Within PBE, ZrRhGa (P-62m) is found to have a formation energy of -0.83 eV/atom. Within r²SCAN+U, Co2V3O8 (R-3) is found to have a formation energy of -2.05 eV/atom. LiCr5Se8 (C2/m) was studied in r2SCAN, where its formation energy equals -0.87 eV/atom. CuMnFeSe3 (C222) was studied in r2SCAN, where its formation energy equals -0.52 eV/atom. Within r2SCAN, K2SrSnI6 (C2) is found to have a formation energy of -1.40 eV/atom. LuPS (P21/m) was studied in r2SCAN, where its formation energy equals -1.70 eV/atom. BaAu2O4 (I41/a) was studied in r2SCAN, where its formation energy equals -1.22 eV/atom. cubic antiperovskite Mg3AsN was studied in r²SCAN+rVV10, where its formation energy equals -0.92 eV/atom. Li4Ba3Si2N6 (C2/m) was studied in r2SCAN, where its formation energy equals -0.97 eV/atom. Within r2SCAN, SbF3 (Pnma) is found to have a formation energy of -2.48 eV/atom. Experimentally, SbF3 (orthorhombic, Ama2) has a formation enthalpy of -915.5 kJ/mol (298 K). TbHfF7 (Imma) was studied in PBE, where its formation energy equals -3.84 eV/atom. Within r²SCAN+rVV10, Cd3GaSb3 (P21/c) is found to have a formation energy of -0.05 eV/atom.